Computed values

r2SCAN gives Zn11Ba3 [Immm] a Ba 5d projected DOS at the Fermi level (states/eV per Ba atom) of 0.97 and a Zn 3d projected DOS at the Fermi level (states/eV per Zn atom) of 0.007.
r2SCAN predicts that Co6HfP4 [P-6m2] has a Hf 5d projected DOS at the Fermi level (states/eV per Hf atom) of 0.32, a Co 3d projected DOS at the Fermi level (states/eV per Co atom) of 0.38 and a P 3p projected DOS at the Fermi level (states/eV per P atom) of 0.11.
r2SCAN predicts that BaHg2 [P6/mmm] has a Ba 5d projected DOS at the Fermi level (states/eV per Ba atom) of 1.24 and a Hg 5d projected DOS at the Fermi level (states/eV per Hg atom) of 0.010.
r2SCAN predicts that InSc2N [Cmcm] has a Sc 3d projected DOS at the Fermi level (states/eV per Sc atom) of 0.52, an In 5s projected DOS at the Fermi level (states/eV per In atom) of 0.018, an In 5p projected DOS at the Fermi level (states/eV per In atom) of 0.18 and a N 2p projected DOS at the Fermi level (states/eV per N atom) of 0.037.